Crystal  Space group  Case  Method  ⟨d(Si–O)⟩ over 3 O neighbors of the defect Si [Å]  Length of the defect's N-Si bond [Å]
monoclinic ZrO2  P21/c  N on O's site next to Si on Zr's site, charge -1, at a 4-fold site of O, C1 symmetry  RPBE at r²SCAN's lattice  1.687  1.768